InPd6Fe [P4/mmm] (same cell size and shape as FePd6Au) was studied in PBE, where its magnetization M equals 0.55 μB per atom. AlGaO3 [R3] (biaxial ε∥ = +0.75%, (0001) plane) was studied in PBE, where its lattice parameter a equals 5.033 Å, its c lattice constant equals 13.60 Å, its crystallographic density Dx equals 4.835 g/cc, its nearest-neighbor distance averaged over all atoms equals 1.907 Å, its shortest O–neighbor distance in the first coordination shell equals 1.875 Å and its distance from oxygen to the furthest atom in its first coordination sphere equals 2.220 Å.